Calculated properties

crystal; space group; theory; remark; formation energy per atom [eV/atom]
orthorhombic ordered MgPbSe0.5Te1.5; Fmm2; PET-OMAD-S (machine-learned potential); -; -0.5
tetragonal MoCSi; I4mm; LDA; doubtful: it includes the strain energy of another functional's geometry; 0.3
tetragonal FeP2F12; I-42d; PBE+U; -; -2.8
monoclinic NaFe11O17; Cm; PBE+U; -; -1.7
PbCdSe2; Cm; AM05; doubtful: it includes the strain energy of another functional's geometry; -0.4
cubic CoV2; Fm-3m; SCAN; -; 0.4
monoclinic PtAg3; P2/m; optB88-vdW; doubtful: it includes the strain energy of another functional's geometry; 0.0
hexagonal K6CTe; P-6m2; MACE-MPA-0 (machine-learned potential); -; 0.2
rhombohedral LaScAl2O6; R32; r2SCAN; doubtful: it includes the strain energy of another functional's geometry; -3.5
Mg2ZnO3; Immm; WC; doubtful: it includes the strain energy of another functional's geometry; -2.3
CaPbTi2S6; P4/mmm; PET-OMat-S (machine-learned potential); -; -1.1
tetragonal Sr2AlNbO6; P4/mmm; LDA; doubtful: it includes the strain energy of another functional's geometry; -3.6